Computed values

monoclinic hafnium dioxide in P2₁/c, monoclinic, defect pair of Sc replacing Hf and Al replacing Hf, charge -1, spin 1/2, about C1 symmetry, nucleus: Hf with 7 O at 2.04 to 2.25 Å, 6.7 Å from the atom with the most spin by HSE (remark: this charge is never the stable one; the isotropic part lacks core polarization) => smallest-magnitude principal value of the ¹⁷⁷Hf hyperfine tensor 1.15 MHz, ¹⁷⁷Hf A-tensor eigenvalue of intermediate magnitude 1.17 MHz, ¹⁷⁷Hf HFC principal value Aii (greatest in magnitude) 1.66 MHz